DFT results

Sc2SbSe [Pmmn], (001) face, d_slab = 20.7 Å
functional: PBEsol
surface energy: 1.07 J/m2

Co2AgAl [P3m1], (11-20) face, d_slab = 8.1 Å
functional: HSE06
remark: doubtful: it includes the strain energy of another functional's geometry
surface energy: 1.35 J/m2

wolframite-type ZnMoO4, (110) face, d_slab = 10.8 Å
functional: revTPSS
remark: doubtful: it includes the strain energy of another functional's geometry
surface energy: 0.53 J/m2

AgCd2GaO4 [I-42m], (100) surface, 5.1 Å film
functional: SevenNet-l3i5 (machine-learned potential)
surface energy: 1.02 J/m2